Calculated properties

Task: estimate the SCAN result for CsRbK2O4 (space group C2).
Answer: CsKO2–RbKO2 mixing energy (C2/c endmembers as reference) 2.110 meV/atom